free-standing (111) slab of nonpolar orthorhombic (Pbcn) ZrO2 with 5 cation layers, 2 O replaced with 2 NH per face per 48 Å² surface unit cell, indices based on a 5.0 × 5.6 × 5.2 Å unit cell | one-shot HSE06 on r2SCAN+rVV10 orbitals and geometries (remark: this method missed its lab check; the Pbcn crystal isn't quite a minimum; it may have no barrier to the lower form; sensitive to the arrangement of H; only metastable; the k-mesh can miss a band edge) | ionisation energy (from the bulk band edge, mean of both faces) 7.96 eV
m-HfO2 (011) slab in vacuum (P21/c, 8 cation layers), HCl adsorbed on both faces, 3 per 37 Å² on each | r2SCAN+rVV10 (remark: the same calculation in HSE06 missed its lab check; some molecules are loosely bound and turn easily; sensitive to the arrangement of H; the k-mesh can miss a band edge) | ionisation energy (from the bulk band edge, mean of both faces) 8.77 eV
free-standing (111) slab of polar orthorhombic (Pca21) Hf0.5Zr0.5O2 with 2 cation layers, P ∥ c, alternating Hf/Zr planes, unpassivated | HSE06 on r2SCAN+rVV10 geometries (remark: this method missed its lab check; the k-mesh can miss a band edge) | ionisation energy (from the bulk band edge, polarization's positive face) 7.55 eV | ionisation energy (from the bulk band edge, polarization's negative face) 8.37 eV
(001) slab in vacuum with 5 cation layers cleaved from bulk α-PbO2-type TiO2 (space group Pbcn), orientation given in the axes of a 4.5 × 5.5 × 4.9 Å cell, both faces clean | one-shot HSE06 on r2SCAN+rVV10 orbitals and geometries (remark: this method missed its lab check; the k-mesh can miss a band edge) | ionisation energy (from the bulk band edge, mean of both faces) 7.99 eV